Compound & Symmetry & Case & Theory & Remark & Result \\
\hline
ordered Sc0.125Al0.875N & Cm, no. 8 & Ni_Al defect, an ordered alloy, on the 2a site with 4 N neighbours at a mean 1.91 Å, in the growth that favours it most, with chemical potentials relative to the elements of 0 eV for Ni and -2.23 eV for Al & r²SCAN with HSE06 band edges & the host itself is unstable; the chemical potentials are unsure; not checked against measurements & formation energy E_f of the defect with charge +2 for a Fermi level at the top of the valence band 1.41 eV; formation energy E_f of the defect with charge +1 for a Fermi level at the top of the valence band 1.81 eV; formation energy E_f of the defect with charge 0 for a Fermi level at the top of the valence band 2.62 eV; formation energy E_f of the defect with charge -1 for a Fermi level at the top of the valence band 5.10 eV; formation energy E_f of the defect with charge -2 for a Fermi level at the top of the valence band 9.56 eV; energy of defect formation with the Fermi level at the gap centre 2.43 eV \\
C at the Σ7 twist grain boundary on the (111) plane of fcc Cu & - & one solute atom per 1.16 nm² & DFT (PBEsol) & only its sign in r2SCAN was checked against measurements & Rice-Wang strengthening energy per solute atom (positive = strengthening, negative = embrittling), solute left at its as-cleaved site 0.81 eV \\
clean ruthenium (0001) surface & - & tris(dimethylamino)silane adsorbed, 1.01 nm² cell & r²SCAN+rVV10 & - & closest N···Ru contact, N of the molecule to Ru of the surface 2.23 Å; percentage elongation of the most stretched Si-N bond of the adsorbate 5 %; net charge of the adsorbed molecule by Bader charge analysis -0.01 e \\
LiPt & P-6m2, no. 187 & - & DFT (PBEsol) & not checked against measurements & G/A (ballistic) across (0001) 0.274 ×10¹⁵ S/m²; G/A (ballistic) across (10-10) 0.890 ×10¹⁵ S/m²; G/A (ballistic) across (11-20) 0.944 ×10¹⁵ S/m²; G/A (ballistic) across (10-11) 0.803 ×10¹⁵ S/m²; ⟨G/A⟩ in the ballistic limit, averaged over all plane normals 0.773 ×10¹⁵ S/m² \\
Ni_2 on monolayer h-BN & - & lowest flat-lying form & r²SCAN+rVV10 & - & shortest Ni-Ni distance in the cluster 2.22 Å; minimum distance to surface N atoms 2.00 Å; Q_Bader of the cluster 0.17 e; total Hirshfeld spin moment of the cluster 2.0 μB; cluster–substrate binding energy excluding the relaxation of the detached cluster (positive = bound) 1.15 eV \\
Al(N(CH3)2)3Br(ad) → Al(N(CH3)2)3(ad) + Br(ad) on Al3Ta(110) (Al-terminated) & - & - & rev-vdW-DF2 & this method puts whole depositions too far uphill & reaction energy at infinite separation of the adsorbed species -0.42 eV \\
fluorinated monoclinic HfO2(-111), with 18.3 F per nm² & - & ligand transfer F* + AlCl(CH3)2 → Cl* + AlF(CH3)2, which hands Cl to a top Hf atom (originally bonded to 5 F and 3 O; already with 2 Cl in place of as many F; already 2.8 Å from its original site), 1.31 nm² cell & RPBE//r²SCAN+rVV10 & not checked against measurements; the starting surface has a lower form; the surface is metastable, as it has a lower form & binding energy of the reactant on the surface before reaction (negative if bound) -0.33 eV; reaction energy at infinite separation of both reactants and products 0.09 eV; reaction energy from the separated reactants to the adsorbed products, before desorption -0.41 eV; reaction energy of the product desorption step 0.50 eV \\
amorphous InGaZnO4 of low density (5.24 g/cm³) & - & O atom (bonded to 2 In and 1 Zn; 3.25 Å from the defect) at interstitial H (charge -1; as H on metal; nearest metals In at 1.8 Å, In at 1.9 Å, Zn at 2.6 Å, Ga at 2.8 Å and In at 3.4 Å) & HSE06 on r²SCAN geometries & such values missed their lab check; a learned potential made the glass; usually not the lowest form at this charge; includes a lasting rearrangement of the glass & NQCC C_Q for ¹⁷O 4.72 MHz \\